Computed values

Compound, Space group, Functional, Result
KTeOF3, P42/n, r²SCAN, K RMS displacement per axis at 298 K 0.168 Å; Te RMS displacement per axis at 298 K 0.119 Å; O RMS displacement per axis at 298 K 0.137 Å; F RMS displacement per axis at 298 K 0.175 Å
hexagonal BeCrEr3S7, "P6_3, hexagonal", r²SCAN, Er RMS displacement per axis at 298 K 0.088 Å; Be RMS displacement per axis at 298 K 0.094 Å; Cr RMS displacement per axis at 298 K 0.075 Å; S RMS displacement per axis at 298 K 0.085 Å
monoclinic C3Cs4O11Pa, "C2/c, monoclinic", r²SCAN, Cs RMS displacement per axis at 298 K 0.158 Å; Pa RMS displacement per axis at 298 K 0.114 Å; C RMS displacement per axis at 298 K 0.136 Å; O RMS displacement per axis at 298 K 0.166 Å
NaCl-type holmium monobismuthide, -, r2SCAN+rVV10, Ho RMS displacement per axis at 298 K 0.091 Å; Bi RMS displacement per axis at 298 K 0.084 Å
Cs3(B12H12)I, R-3m, r²SCAN, Cs RMS displacement per axis at 298 K 0.214 Å; B RMS displacement per axis at 298 K 0.157 Å; H RMS displacement per axis at 298 K 0.218 Å; I RMS displacement per axis at 298 K 0.156 Å
orthorhombic SSeSi, "Cmmm, orthorhombic", r2SCAN+rVV10, Si RMS displacement per axis at 298 K 0.129 Å; Se RMS displacement per axis at 298 K 0.143 Å; S RMS displacement per axis at 298 K 0.143 Å
ilmenite-type cadmium metagermanate, -, r²SCAN, Cd RMS displacement per axis at 298 K 0.079 Å; Ge RMS displacement per axis at 298 K 0.062 Å; O RMS displacement per axis at 298 K 0.077 Å
RuTe2, Pa-3, r²SCAN, Ru RMS displacement per axis at 298 K 0.056 Å; Te RMS displacement per axis at 298 K 0.061 Å
monoclinic O6PtSnSr2, "P2_1/c, monoclinic", r²SCAN, Sr RMS displacement per axis at 298 K 0.080 Å; Pt RMS displacement per axis at 298 K 0.050 Å; Sn RMS displacement per axis at 298 K 0.055 Å; O RMS displacement per axis at 298 K 0.089 Å
BaPdGe3, I4mm, r²SCAN, Ba RMS displacement per axis at 298 K 0.089 Å; Pd RMS displacement per axis at 298 K 0.085 Å; Ge RMS displacement per axis at 298 K 0.095 Å
VAs, Cmcm, r²SCAN, V RMS displacement per axis at 298 K 0.072 Å; As RMS displacement per axis at 298 K 0.067 Å
tetragonal GaGeMn2, "I4mm, tetragonal", r²SCAN, Mn RMS displacement per axis at 298 K 0.080 Å; Ga RMS displacement per axis at 298 K 0.088 Å; Ge RMS displacement per axis at 298 K 0.086 Å
orthorhombic Ba2S4Ti, "Pnma, orthorhombic", r2SCAN+rVV10, Ba RMS displacement per axis at 298 K 0.129 Å; Ti RMS displacement per axis at 298 K 0.095 Å; S RMS displacement per axis at 298 K 0.139 Å
monoclinic C4H8CuF2N2O2, "P2_1/c, monoclinic", r2SCAN+rVV10, N RMS displacement per axis at 298 K 0.164 Å; H RMS displacement per axis at 298 K 0.214 Å; Cu RMS displacement per axis at 298 K 0.128 Å; C RMS displacement per axis at 298 K 0.168 Å; O RMS displacement per axis at 298 K 0.144 Å; F RMS displacement per axis at 298 K 0.155 Å
Nb3SBr7, P3m1, r2SCAN+rVV10, Nb RMS displacement per axis at 298 K 0.088 Å; S RMS displacement per axis at 298 K 0.095 Å; Br RMS displacement per axis at 298 K 0.106 Å
cubic CaH4MgNi, "P2_13, cubic", r²SCAN, Ca RMS displacement per axis at 298 K 0.126 Å; Mg RMS displacement per axis at 298 K 0.101 Å; Ni RMS displacement per axis at 298 K 0.087 Å; H RMS displacement per axis at 298 K 0.167 Å